DFT results

Crystal, Symmetry, System, Method, Theoretical band gap Eg [eV]
HfRh₂Al₅, Cm, -, HSE06, 0.0
Li₅AsO₅, C2/m, -, HSE06, 4.8
Au₂TiF₆, P-31m, -, HSE06, 2.1
In3PAsSb, Pm, "-3.6% uniaxial strain along [100], other dimensions held", LDA, 0.0
Y2AlCo3, R-3m, on the lattice of Y2FeCo3, MS2, 0.0
SrTiV₂O₈, P-3m1, +2.4% biaxial strain in the (11-20) plane, HSE06, 3.7
ordered La₄ScSbSe₀.₅S₁.₅, C2/m, -, HISS, 0.0
Ca2AgCuS2F2, P-4m2, on the lattice of Sr2AgCuS2F2, B1WC, 2.0
RuZn₄Cd₂, I4/mmm, -, HSE06, 0.0
V₄Pd, Fmmm, at 12 GPa, r2SCAN-L, 0.0
Ir₂Tl₅, C2/c, -, HSE12s, 0.0
LaErAg₂Si₂, P-3m1, -, HISS, 0.0
Al₇P₂As₃Sb₂, Cm, on the lattice of Ga7P2As3Sb2, HSE06, 1.3
TlPtF₃, Pm-3m, -, HSE06, 0.0
ordered Pb₂CdTe₂.₅Se₀.₅, C2/m, -2% biaxial strain in the (001) plane, HSE06, 0.3
ordered Hf₀.₇₅Ti₀.₂₅Se₂, -, two-dimensional crystal, GW (G0W0@r2SCAN), 1.6